Simulation summary

formula  case  functional  conduction band minimum below the vacuum level [eV]
As2Se3  sheet  DFT-HSE06  3.76